Simulation summary

Crystal & Symmetry & Method & Shear elastic modulus [GPa] & Young's modulus [GPa] \\
\hline
Zn2GaPN4 & I-4 & r²SCAN & 110 & 279 \\
Zn$_2$PtTi & F-43m, No. 216 & r²SCAN & 33 & 93 \\